Computed values

Dy4Zr3SnO14 (R-3m)
functional: HSE06
remark: 4f levels left out
calculated band gap: 4.66 eV

ordered Sn0.5Ge0.5Se (Pmc21, No. 26)
functional: r²SCAN+rVV10
shear modulus: 21 GPa
Young's modulus: 50 GPa

keatite (SiO2) (P43212, No. 96), Mg_i defect
functional: r2SCAN
volume that one added Mg atom takes up: 48.9 Å³
change of the cell's net moment with one Mg atom added: 0.00 μB

Ga1 K1 Te2 (I-42d, No. 122)
functional: r2SCAN
net moment: 0.00 μB per atom

(1-10)-oriented Ca3 Ir2 Mn2 O12 surface (P1, No. 1)
functional: r2SCAN
surface energy: 1.11 J/m²

Ge1 Mg6 O8 (Fm-3m, No. 225)
functional: r²SCAN (on a learned potential's structures, which DFT didn't relax again where its forces were small, with any size correction from that potential's own relaxations)
migration barrier for interstitial H along the easiest path: 1.667 eV

Fe8 Mn1 Nb3 (R3m, No. 160)
functional: r2SCAN
volume: 13.4 Å³ per atom

Al2 O7 Sb2 Sr1 (R-3, No. 148)
functional: r2SCAN
energy of formation: -2.54 eV per atom

Cu(NH3)2(C2N3)2 (P21/c)
functional: rev-vdW-DF2
remark: the magnetic order is undecided
largest atomic moment: 0.59 μB
magnetisation: 0.00 T
lead of parallel spins over the best other order: 0.0 meV per magnetic atom

Cu2 O2 Sr1 (I41/amd, No. 141), neutral V_O defect, μ_O at the O-rich limit
functional: r2SCAN
defect formation energy: 4.23 eV

CdZn2S3 (Cc), neutral Cd vacancy
functional: r2SCAN
change of the net moment by a vacancy: 0.00 μB

MgCo4P12O36 (P1)
functional: r2SCAN
remark: the magnetic order is undecided
net moment: 0.26 μB per atom

Mg4 Mn5 O18 Te3 (P-1, No. 2)
functional: HSE06
net moment: 0.00 μB per atom

β-Ga2Se3 (Cc, No. 9)
functional: r2SCAN
electronic permittivity by r2SCAN: 7.08
experiment: Ga2Se3 (phase not stated): electronic permittivity 8.9

wolframite-type ScNbO4 (P2/c)
functional: r2SCAN
shear modulus: 69 GPa
Young's modulus: 184 GPa

Na1 O4 Sc1 Ti1 (Pmc21, No. 26)
functional: the study of doping limits (r²SCAN, against HSE06's band edges)
n-type doping limit below the conduction-band bottom: 0.40 eV